Simulation summary

tetragonal ordered Mg0.5Hg0.25Cd0.25S(110) surface (I-42m, no. 121), terminated by Mg2S2 over HgCdS2, from the bulk band edges / DFT (r2SCAN) / ionization potential 6.2 eV
monoclinic Ba2Cu3S6V(001) surface (C2/c, no. 15), terminated by Cu over S, from the bulk band edges / hybrid DFT (HSE06) / ionization potential 4.9 eV
MoSb2O6 (P-1), (1-10) surface, ending in O over MoSb2, O and 2 O, from the bulk band edges / DFT (r2SCAN) / ionization potential 6.5 eV
monoclinic CoMnNd2O6(10-1) surface (P21/c, no. 14), terminated by O over O and O, from the bulk band edges / r²SCAN+U (remark: 4f levels left out) / ionization potential 5.7 eV
Ge7Si25 (P1), (110) surface, ending in GeSi7 over 8 Si, from the bulk band edges / hybrid DFT (HSE06) / ionization potential 5.1 eV
LuMoO4Br (P-1), (001) surface, ending in O over Br and Mo, from the bulk band edges / hybrid DFT (HSE06) / ionization potential 8.4 eV
triclinic C6H8Ag2N4O6S(1-11) surface (P-1, no. 2), terminated by Ag (out of AgC2HSO) over HN (out of HNO), O, CN, O (out of HNO), C2HSO (out of AgC2HSO) and 2 H, from the bulk band edges / r²SCAN+rVV10 / ionization potential 5.7 eV
Ba5Nb4O15 (P-3m1), (10-10) surface, ending in half a plane of O over Ba2NbO2, from the bulk band edges / hybrid DFT (HSE06) / ionization potential 6.4 eV